DFT results

We ran r²SCAN+rVV10 on a (11-20) film of CoFe (about 9 Å thick, with Mn for the outermost Fe) (remark: doubtful: the cells may differ in a second way, such as a distortion that only some of them made, so their differences needn't come from the stated change) and found that its density of states N(E) averaged over approximately E_F ± 0.2 eV is 0.557 states/eV per atom, its spin polarization near E_F is -46.52 % and its maximum local spin moment is 3.996 μ_B.
When the CoFeTe₂(100) surface [Imm2, orthorhombic] (3.9 Å thin film) is calculated with RPBE (remark: doubtful), the workfunction is 4.06 eV.
When the (010) surface of AgTlTe [Pnma] (7.4 Å film) is calculated with MACE-MPA-0 (machine-learned potential), the specific surface energy is 0.18 J/m².
We ran r²SCAN+D4 on the ordered Mg₀.₇₅Zn₀.₂₅O(112̄0) surface [P3m1, trigonal] (8.2 Å thin film) and found that its EA is 2.90 eV.